Computed values

| Formula | Symmetry | System | Functional | Remark | Result |
|---|---|---|---|---|---|
| adsorbed-state conversion of Hf(NH)F into Hf(HF)N on (100)-oriented HfN with hafnium/nitrogen surface termination | - | - | r2SCAN+rVV10//rev-vdW-DF2 | the same calculation in rev-vdW-DF2 missed its lab check; probably too high; no saddle, and the path may rise further; a reactant or product has no intact minimum | peak energy of the proposed reaction pathway with respect to the adsorbed reactant 3.23 eV |
| β-Si3N4 | - | nearest-neighbor C_Si–Ti_Si pair, charge -1, spin 1/2, about Cs symmetry, nucleus: C with 3 N at 1.34 to 1.41 Å, part of the defect, 2.92 Å from the atom with the most spin | DD-PBE0 on HSE06 geometries | - | ¹³C Fermi contact term a 23.0 MHz; b(¹³C) (where A∥ = a + 2b) 1.65 MHz; Voronoi spin population of the atom 0.008 electrons |
| protonolysis reaction SiBr2(OCH3)2(g) + CH3OH(g) → SiBr(OCH3)3(g) + HBr(g) | - | - | transition-state theory with Eckart tunneling on ωB97M-V//ωB97X-D3(BJ) | this method missed its lab check on rates | log₁₀ reaction probability per collision (100 °C, high-pressure limit) -12.1; log₁₀ reaction probability per collision (200 °C, high-pressure limit) -10.8; log₁₀ reaction probability per collision (300 °C, high-pressure limit) -9.9; log₁₀ reaction probability per collision (400 °C, high-pressure limit) -9.2 |
| amorphous HfAl2O5 | - | reaction Hf-O + H2 → Hf-H + H-O of one molecule with one Hf-O bond, at one 2.11 Å bond picked as typical, with the attacked Hf bonded to 7 O, and the leaving O to 2 Al and 1 Hf at angles of 100° and 101° to the bond | transition-state theory on r2SCAN+rVV10 | not checked against measurements; a learned potential made the glass; other bonds change too; the search is unsure in glasses with a metal; the attacked bond doesn't fully break; no tunnelling or back reaction | intrinsic rate constant at 400 °C with the molecule in place at the bond (log10 of the value in s⁻¹) 0.3; log10 of the reaction rate per bond in s⁻¹ at 400 °C, in equilibrium with the gas at 1 bar -13.8; intrinsic rate constant at 900 °C with the molecule in place at the bond (log10 of the value in s⁻¹) 5.4; log10 of the reaction rate per bond in s⁻¹ at 900 °C, in equilibrium with the gas at 1 bar -5.4 |
| InGaZnO4 | P2/m | interstitial O next to interstitial O, with its cations ordered, net spin 0 μB at charge 0 and 1 μB at charge -1, in a metastable form at charge 0 | HSE06 | a lower electronic state was found; it has rearranged away from the named sites; one charge is never the lowest (negative U); the pair isn't bound at some charges; one vibration describes it poorly; from an extrapolated curve; such values missed their lab check | Huang–Rhys factor on the q = -1 potential energy surface, starting from the q = 0 structure 120 |
| α-cristobalite SiO2(101) surface with 4.9 single silanol groups per nm² | - | band of the bend of OH bonded to Mo (the higher in wavenumber of 2 such; one mode per cell) at the reacting site after the step O-MoCl3(OH)* + H2O → O-MoCl2(OH)2* + HCl (earlier: MoCl5 binds at O-H and loses Cl as HCl, then H2O replaces the grafted group's Cl with OH, releasing HCl), 1.6 nm² cell | PBEsol | not checked against measurements; the product may have lower forms | integrated IR absorption intensity per cell, polarised along the surface normal 1.6 km/mol |
| amorphous Ga-Zn oxide (Ga:Zn = 1:1) | - | O atom (bonded to 1 Ga and 2 Zn; 2.78 Å from the defect) at interstitial H (charge -1; as H on metal; nearest metals Zn at 1.7 Å, Zn at 1.8 Å, Zn at 2.3 Å, Zn at 2.4 Å and Zn at 2.7 Å) | HSE06 on r2SCAN geometries | such values missed their lab check; a learned potential made the glass; usually not the lowest form at this charge; includes a lasting rearrangement of the glass | C_Q (e²qQ/h) of ¹⁷O 5.15 MHz |
| TiC | Fm-3m, cubic | N_i, N takes a site of C and pushes that atom out, under 1 bar of N2, if no compound forms | RPBE on rescaled r2SCAN geometries | not checked against measurements; the lowest interstitial has a host atom off its site, which may take a high barrier to reach; in the undisturbed crystal it would dissolve less, bind to vacancies much more strongly and perhaps move faster | log₁₀ solubility of N (N/host atomic ratio) at 100 °C -22.5; log₁₀ solubility of N (N/host atomic ratio) at 400 °C -14.0; log₁₀ solubility of N (N/host atomic ratio) at 800 °C -10.0 |
| free-standing wz-GaN(10-10) (bulk space group P6_3mc, thickness of 6 cation layers) | - | 2×1 cell, bare, doped with 1 Y for Ga per 33 Å² cell, dopants in the outermost cation layer | r2SCAN+rVV10 | not checked against measurements | average bond-vector change from doping in cation layer 1, counting from the doped side 0.23 angstrom; average bond-vector change from doping in cation layer 2, counting from the doped side 0.02 angstrom; average bond-vector change from doping in cation layer 3, counting from the doped side 0.01 angstrom; average bond-vector change from doping in cation layer 4, counting from the doped side 0.00 angstrom; average bond-vector change from doping in cation layer 5, counting from the doped side 0.00 angstrom; average bond-vector change from doping in cation layer 6, counting from the doped side 0.00 angstrom |
| clean Y2O3(111) (bixbyite, space group Ia-3) | - | O atom (in C5HF6O2; bonded to C, and to Y of the surface) of reacted hexafluoroacetylacetone (enol) (split into C5HF6O2 (on Y) and H (on O)), coverage 0.52 per nm² | r2SCAN+rVV10 | other products may be lower | oxygen–carbon bond length 1.25 angstrom; oxygen–yttrium bond distance to the surface 2.46 angstrom; height above the topmost non-hydrogen atom of the adsorbate-free surface 0.7 angstrom |
| interstitial H near the Si3N4/Si(001) interface | - | 1.5 Å into the amorphous Si3N4 from interface 2, bonded to 1 N at charge +1, bonded to 1 Si at charge -1 | HSE06 | one site in one model; a metastable level; the H stays a proton, with its electrons on the stack's own atoms; its depth differs with its charge; this method missed its lab check; includes rebonding | mass-weighted atomic displacement on charge capture or emission, ΔQ (0/-1) 8.4 amu^½ Å |
| a-InGaO (In:Ga = 2:1) | - | In atom (bonded to 6 O; 3.56 Å from the defect) at an O vacancy holding two H (charge 0; as two H on metals; the missing O was bonded to 2 In and 2 Ga; nearest metals In at 1.9 Å, Ga at 2.1 Å, In at 2.1 Å, Ga at 2.9 Å and Ga at 3.4 Å) | HSE06 on r2SCAN geometries | such values missed their lab check, which had only other elements; a learned potential made the glass; includes a lasting rearrangement of the glass | QCC C_Q for In-115 -220 MHz |